Simulation summary

Q: What does r²SCAN give for a defect pair of Sn-site Al and Sn-site Sb (AlSn–SbSn) in rutile tin(IV) oxide (P4_2/mnm, No. 136) (defect charge of 0)?
A: The Bader charge on a single Sn atom at 4.7 Å from the defect centre is 2.56 e and the Bader charge on a single Sn atom at 4.9 Å from the defect centre is 2.56 e.